[r2SCAN+rVV10 with HSE06 band edges] I-42d CuGaS2(110)/Fm-3m GeTe(110) heterointerface: valence offset (film less substrate) = -0.966 eV, conduction offset (film less substrate) = 0.936 eV